Calculated properties

- In3Ga2AsP4 (Imm2): PET-MAD-S 1.6 (machine-learned potential) (remark: without LO-TO splitting) ω_max(Γ) 358 cm-1
- Cs2K2ZnP2 (No. 166): SOGGA (remark: without LO-TO splitting) ω_max(Γ) 412 cm-1